DFT results

formula, space group, method, lowest optical phonon at the zone centre (negative if imaginary) [cm⁻¹]
Mn4FePtNi4, P4/m, PET-OMat-S (machine-learned potential), 80.41
Mg2GeSi2O8, C2/m, MACE-MPA-0 (machine-learned potential), 103.7
GaMnMoC, P-3m1, PET-OMat-S (machine-learned potential), 77.71
Ag3Al7, C2/m, EAM (force field), 64.57